First-principles data

Q: What does HISS give for the (101) surface of RhNi2Al3 (P4/mmm) (13.8 Å film) (remark: doubtful: it includes the strain energy of another functional's geometry)?
A: The γ_surf is 2.48 J m⁻².

Task: estimate the DFT (r2SCAN) result for a Zr_{Au} center in Au2Ti (I4/mmm) (1/18 substitution).
Answer: lattice parameter along the a axis 3.442 Å, c-axis length 8.689 Å, mean distance between the dopant and its 10 nearest neighbours 2.880 Å and relative change in volume per atom 1.701 %

Q: What does HSE12s give for Al2Co3Ni (P4/mmm) (remark: doubtful: the cell isn't fully relaxed)?
A: The density of states N(E) averaged over approximately EF ± 0.4 eV is 0.285 states/eV per atom, the spin polarization around the Fermi energy is -28.16 % and the maximum local spin moment is 1.955 μB.

Q: What does DFT-PBEsol give for a (110)-oriented surface of AgAu2Nb (P4/mmm) (slab thickness = 8.1 Å)?
A: The WF is 4.63 eV.

Task: estimate the BEEF-vdW result for CaMg2Zn9 (C2/m).
Answer: density of states N(E) averaged over approximately EF ± 0.4 eV 0.295 states/eV per atom

Task: estimate the DFT-PBEsol result for a sheet of Sn4GeS5Se5 (remark: doubtful).
Answer: electron affinity χ 5.62 eV

Q: What does GAM give for the (10-10) surface of ScGaN2 (R-3m) (5.4 Å film)?
A: The ionization energy is 3.44 eV.

Task: estimate the DFT-PBEsol result for a Se_{Br} center in RbCs3Br4 (Im-3m) (1/16 substitution).
Answer: total magnetic moment per cell 1 μB and maximum local spin moment 0.471 μB

Task: estimate the DD-RSH-CAM result for S substituting for O (site 1 of 3) in CuB2SnO6 (P-1) (1 in 18).
Answer: computed E_gap (HOMO-LUMO) 4.561 eV, total magnetic moment per cell 3 μB and maximum local spin moment 0.906 μB

Q: What does DFT-PBEsol give for a (110)-oriented surface of CoRuZrSc (F-43m) (slab thickness = 8.9 Å)?
A: The WF is 4.16 eV.

Task: estimate the DFT (LDA) result for a neutral V_{S} center (site 2 of 3) in AlNaP2S6 (Fdd2) (40 atoms/cell).
Answer: computed widest band gap in the vicinity of the Fermi level 2.063 eV and computed E_gap (HOMO-LUMO) 2.063 eV

Q: What does DFT-PBEsol give for In substituting for Sn in Ti5Ga2Sn (Fmmm) (1 in 4)?
A: The density of states N(E) averaged over approximately EF ± 0.4 eV is 1.252 states/eV per atom.

Task: estimate the DFT-PBEsol result for W3SiGe5 (C2).
Answer: transverse sound velocity vt of the polycrystalline aggregate 3.098 km/s and Debye temperature from elastic wave velocities 418.6 K

Q: What does sX-LDA give for AlGa3P3Sb (R3m)?
A: The computed band gap Eg is 0.15 eV.

Q: What does DFT-PBEsol give for a Mo_{Fe} center (site 1 of 4) in Fe13Ge3 (Pm-3m) (1/26 substitution)?
A: The energy of substitution is 0.47 eV.

Q: What does DFT (r2SCAN) give for In4Sr2O7N (P1) (two widely spaced dopants)?
A: The total magnetic moment per cell is 2 μB, the maximum local spin moment is 0.744 μB and the energy change ΔE on forming the pair from isolated defects is 0.021 eV.

Task: estimate the hybrid DFT (HSE06) result for NbYO4 (P2/c).
Answer: shortest interatomic distance 1.845 Å

Q: What does DFT (r2SCAN) give for AuCoRh2La6 (R3)?
A: The density of states N(E) averaged over approximately EF ± 0.4 eV is 0.820 states/eV per atom.

Task: estimate the DFT (r2SCAN) result for a neutral V_{Fe} center in Fe2HfBa3O9 (P-3m1) (30 atoms/cell).
Answer: total magnetic moment per cell 9.999 μB and maximum local spin moment 2.760 μB

Q: What does hybrid DFT (HSE06) give for Cu3BaS3 (R-3)?
A: The density of states N(E) averaged over approximately EF ± 0.4 eV is 0.471 states/eV per atom.

Q: What does HISS+SOC give for a (110)-oriented surface of GaCuGe (F-43m) (slab thickness = 10.2 Å) (remark: doubtful: it includes the strain energy of another functional's geometry)?
A: The γ_surf is 0.84 J m⁻².

Task: estimate the DFT (r2SCAN) result for a neutral Vac_{V} center in Sn2Mo3V3 (R32) (32 atoms/cell).
Answer: average outward movement of the atoms coordinating the defect site 0.006 Å and maximum host-atom displacement 0.106 Å

Q: What does hybrid DFT (HSE06) give for a (100)-oriented surface of CuYS2 (Pnma) (slab thickness = 19.9 Å)?
A: The computed band gap Eg is 2.77 eV.

Q: What does r2SCAN+SOC give for Au4Ta2NbZr3 (Amm2)?
A: The computed band gap Eg is 0.00 eV.

Q: What does DFT-PBEsol give for a neutral Cu_{i} center in HgCdS2 (I-42d) (relative to the pure elements, supercell of 32 atoms)?
A: The defect formation energy is 1.35 eV.

Task: estimate the HSE06+D3(BJ) result for an I_{Se} center (site 4 of 4) in Ga2InTeSe2 (P1) (1/12 substitution).
Answer: computed widest band gap in the vicinity of the Fermi level 1.154 eV and computed E_gap (HOMO-LUMO) 0.000 eV

Q: What does hybrid DFT (HSE06) give for the (11-20) surface of Ba2AuP (R-3m) (9.3 Å film)?
A: The electron affinity χ is 2.31 eV.

Task: estimate the BEEF-vdW result for a neutral V_{Cu} center in CuNi3Co2 (P-3m1) (relative to the pure elements, supercell of 36 atoms) (remark: doubtful: it includes the strain energy of another functional's geometry).
Answer: defect formation energy 1.19 eV

Task: estimate the r2SCAN+D3(BJ) result for a Zr_{In} center in Bi2Te3-type In2Te3 (R-3m) (1/14 substitution).
Answer: lattice parameter along the a axis 4.246 Å, c-axis length 30.23 Å, mean distance between the dopant and its 6 nearest neighbours 2.939 Å and relative change in volume per atom 1.987 %

Task: estimate the HSE12s result for Ga4BiTi7N4 (Cm) (small pair separation).
Answer: density of states N(E) averaged over approximately EF ± 0.4 eV 0.345 states/eV per atom

Task: estimate the DFT (r2SCAN) result for a Cd_{Ge} center in Co7Hf4Ge6 (Im-3m) (x_Cd = 16.7%).
Answer: lattice parameter along the a axis 7.841 Å, mean distance between the dopant and its 5 nearest neighbours 2.646 Å and relative change in volume per atom 2.406 %

Q: What does r2SCAN+SOC give for an In_{Ga} center in GaIr3Sc2 (P-3m1) (1/6 substitution) (remark: doubtful)?
A: The density of states N(E) averaged over approximately EF ± 0.4 eV is 0.213 states/eV per atom.